DFT results

Ti2WSi6 (C222), neutral Ti-on-W antisite, 36-atom cell by r2SCAN+rVV10 -> density of states within about 0.4 eV of the Fermi level 0.279 states/eV per atom